First-principles data

* Be3MgSe4 [P-43m]: hybrid DFT (HSE06) (remark: doubtful: it includes the strain energy of another functional's geometry) ΔH_mix relative to MgSe (F-43m) and BeSe (F-43m) 77.06 meV per atom